1. SrCaZn (space group I4mm, tetragonal): r²SCAN maximum ρλ over the transport axes 26.3 ×10⁻¹⁶ Ω m², spin polarization of the current 4 %
2. SrLaCu (space group Pmma, orthorhombic): r²SCAN maximum ρλ over the transport axes 68.1 ×10⁻¹⁶ Ω m²